DFT results

Crystal & Space group & Theory & Volume-normalised absorption cross-section of a small spherical particle in water over 400–700 nm [μm²/μm³] & Volume-normalised absorption cross-section of a small spherical particle in water over 700–1350 nm [μm²/μm³] \\
\hline
AgGa$_6$ & P4/mmm, #123 & r²SCAN & 4.7 & 1.9 \\
Ti$_4$Fe$_7$Ge$_6$ & Im$\bar{3}$m, #229 & r²SCAN & 12 & 4.8 \\
Mg$_3$Ag$_{12}$Ga & P4/mmm, #123 & r²SCAN & 28 & 0.77 \\
CaCuZn$_{11}$ & C2/m, #12 & r²SCAN & 10 & 2.8 \\
ordered CaMg$_{0.5}$Zn$_{0.5}$ & Cmcm, #63 & r²SCAN & 40 & 3.9 \\
TiMnCo$_2$Pt$_2$Al$_2$ & P$\bar{4}$m2, #115 & r²SCAN & 9.2 & 3.8 \\
La$_2$Ir$_3$ZnAs$_4$ & P$\bar{4}$m2, #115 & r²SCAN & 14 & 8.0 \\
Ag$_2$Ga$_4$Al$_3$ & C2/m, #12 & r²SCAN & 7.3 & 2.1 \\
Sr$_2$CuAu$_4$Ge$_3$ & P$\bar{4}$m2, #115 & r²SCAN & 20 & 7.5 \\
Zr$_3$NiRhCuAl$_3$ & P$\bar{6}$, #174 & r²SCAN & 14 & 3.4 \\
LaGaN & Cmcm & r²SCAN & 21 & 9.9 \\
LaNiPdP$_2$ & P4/nmm, #129 & r²SCAN & 16 & 7.4 \\
YbAl$_2$ & Fd$\bar{3}$m, #227 & r²SCAN & 13 & 5.3 \\
ScZr$_3$In$_4$ & P4/mmm, #123 & r²SCAN & 14 & 6.9 \\
La$_2$PdCuGe$_4$ & Amm2, #38 & r²SCAN & 16 & 5.4 \\
Th$_2$Cu$_4$GaSi$_3$ & P$\bar{4}$m2, #115 & r²SCAN & 13 & 5.6 \\
Ba$_2$InSn$_7$ & P$\bar{4}$m2, #115 & r²SCAN & 12 & 3.8 \\
NP-LaPdSn & - & r²SCAN & 17 & 7.2 \\
Li$_2$MgRhO$_4$ & P2/m, #10 & r²SCAN & 7.8 & 2.5 \\
Sc4GaC2Bi & P-6m2 & r²SCAN & 19 & 6.1 \\
NaIr$_2$Ga$_2$ & P4/mbm, #127 & r²SCAN & 20 & 6.9 \\
CaLa$_3$O$_4$Se$_3$ & Amm2, #38 & r²SCAN & 21 & 1.9 \\
V$_6$PdSi & Pm$\bar{3}$, #200 & r²SCAN & 11 & 2.5 \\
La$_5$PdGa$_4$ & P4/mmm, #123 & r²SCAN & 18 & 3.8 \\
SrPt2Sb2 & I4/mmm & r²SCAN & 21 & 7.9 \\
Nb$_5$W$_2$ & I4/mmm, #139 & r²SCAN & 12 & 4.4 \\
Zr$_2$Au$_3$Al & Fmmm, #69 & r²SCAN & 15 & 4.3 \\
Sc$_6$RuPd & I4/mmm, #139 & r²SCAN & 19 & 7.6 \\
CaZr2Ir3 & P4/mmm & r²SCAN & 17 & 5.6 \\
RhPdCuGe & F-43m & r²SCAN & 21 & 7.2 \\
La$_2$Pd$_3$SnGe$_4$ & P$\bar{4}$m2, #115 & r²SCAN & 15 & 5.9 \\
Sr$_2$CaGa & P4/mmm, #123 & r²SCAN & 54 & 5.9 \\